Simulation summary

With PBEsol, we obtain for ScMn2Zn4 (space group I4/mmm) (remark: not the ground state) a ΔEf of -0.1 eV per atom.
With r2SCAN, we obtain for Hf₂Zr₂Pt₃Au (space group P1) a ΔEf of -0.9 eV per atom.
Calculations on Hf₂TiW₃C₂ (space group P3m1) with mBEEF yield a ΔEf of -0.1 eV per atom.
With SevenNet-l3i5 (machine-learned potential), we obtain for MgTiO3 (space group R-3c) a ΔEf of -2.8 eV per atom. When MgTiO3 (R-3) is measured, the formation enthalpy is -1576.2 kJ/mol.
Calculations on ordered CdTe₀.₅S₀.₂₅Se₀.₂₅ (space group Cm) with PBEsol yield a ΔEf of -0.5 eV per atom.
With MACE-MPA-0 (machine-learned potential), we obtain for Mg₅HgO₆ (space group C2/m) a ΔEf of -2.3 eV per atom.
Calculations on ordered Sn₁.₇₅Si₀.₂₅C (space group P3m1) with HSE06 (remark: doubtful: it includes the strain energy of another functional's geometry) yield a ΔEf of 0.7 eV per atom.
With PET-OMAD-S (machine-learned potential), we obtain for Pb₃SSe₂ (space group C2/m) (C2/m ordering) a ΔEf of -0.5 eV per atom.
With LDA, we obtain for NiAuPd3Al (space group P-6m2) (remark: doubtful: it includes the strain energy of another functional's geometry) a ΔEf of -0.2 eV per atom.
Calculations on KMgBiI₆ (space group P312) with r2SCAN yield a ΔEf of -1.2 eV per atom.
Calculations on Sm₂Mn₂In (space group P4/mbm) with PBE yield a ΔEf of 0.0 eV per atom.
Calculations on BaAgAlF₆ (space group P312) with PBEsol yield a ΔEf of -3.0 eV per atom.
With r2SCAN, we obtain for WCo3 (space group P-6m2) (remark: doubtful) a ΔEf of 0.3 eV per atom.
With MACE-MPA-0 (machine-learned potential), we obtain for ordered Sn₀.₁Ge₀.₃Si₀.₆ (space group Imm2) a ΔEf of 0.1 eV per atom.
With vdW-DF2, we obtain for SiTe₂ (space group P2₁/c) (remark: doubtful: it includes the strain energy of another functional's geometry) a ΔEf of 0.0 eV per atom.
With SevenNet-0 (machine-learned potential), we obtain for Rb₂AgYF₆ (space group Fm3̄m) a ΔEf of -2.9 eV per atom.
With PBEsol, we obtain for Ru6Al5P (space group Immm) a ΔEf of -0.7 eV per atom.
Calculations on Nb₄GaTe₈ (space group F4̄3m) with r2SCAN yield a ΔEf of -0.5 eV per atom.
Calculations on ordered PbHgS₀.₅Se₁.₅ (space group P3m1) with LDA (remark: doubtful: it includes the strain energy of another functional's geometry) yield a ΔEf of -0.2 eV per atom.
With LDA, we obtain for HfSi₅N₈ (space group I4̄) a ΔEf of -1.3 eV per atom.
Calculations on Hf3Mo4N7 (space group C2/m) with HSE06 yield a ΔEf of -0.9 eV per atom.
Calculations on Y₂Co₅Sb₂ (space group P4/mmm) with r2SCAN (remark: doubtful) yield a ΔEf of -0.1 eV per atom.
With RPA@r²SCAN, we obtain for Sc₂Cd (space group I4/mmm) a ΔEf of -0.2 eV per atom.
With MS2, we obtain for PbTeO₃ (space group P2₁/c) (remark: doubtful: it includes the strain energy of another functional's geometry) a ΔEf of -1.2 eV per atom.
Calculations on Ag₄Cu₃Al (space group I4/mmm) with r2SCAN yield a ΔEf of 0.0 eV per atom.
Calculations on Nb₄B₂TiSe (space group P6̄m2) with r2SCAN yield a ΔEf of -0.5 eV per atom.
Calculations on InRuO₃ (space group Pnma) with TM yield a ΔEf of -1.2 eV per atom.
Calculations on MgTi3Fe4 (space group R-3m) with AM05 (remark: doubtful: it includes the strain energy of another functional's geometry) yield a ΔEf of -0.1 eV per atom.
With HSE06, we obtain for PbSn₂HgS₄ (space group P2/m) (remark: doubtful: it includes the strain energy of another functional's geometry) a ΔEf of -0.3 eV per atom.
Calculations on CoNi₅Ge₃ (space group Amm2) with PBEsol yield a ΔEf of -0.3 eV per atom.
With PBEsol, we obtain for Ta₅Pd₂ (space group I4/mmm) a ΔEf of -0.2 eV per atom.
With rMS-RPBEl, we obtain for ordered Sn₀.₅Ge₀.₅AlP₂ (space group Fmm2) a ΔEf of -0.2 eV per atom.